When F diffusion along the Σ13 (31-40)[0001] symmetric tilt grain boundary in hcp Ru is calculated with RPBE (remark: the same calculation in r2SCAN missed its lab check), the energy change on segregation from the lowest-energy site in bulk Ru (negative if energetically favourable) is -1.74 eV.